Computed values

Compound	Symmetry	Case	Functional	Remark	Result
Hf4Ir3Cu	Pmm2, #25	Mn(Cu), substituted fraction x = 1/4	optB88-vdW	doubtful: it includes the strain energy of another functional's geometry	energy of substitution 0.73 eV
Cs2LiRhCl6	P-3m1, #164	Br(Cl), substituted fraction x = 1/18	DFT (r2SCAN)	-	computed largest energy gap near the Fermi level 2.075 eV; computed energy gap between occupied and unoccupied states 2.075 eV
MnFe2PdNi2	-	(110) film, about 7 Å thick, with platinum in place of the outermost manganese	hybrid DFT (HSE06)	-	electron work function 4.61 eV
SrMg2Ir2	-	(100) film, thickness ≈ 11 Å, indices referred to the ordered cell, Rh substituted for the outermost Ir	DFT-PBEsol	-	mean distance to the closest neighbouring atom 2.640 Å; thickness t measured between outermost atomic centres 8.795 Å; substituent–host nearest-neighbor distance in the film 2.532 Å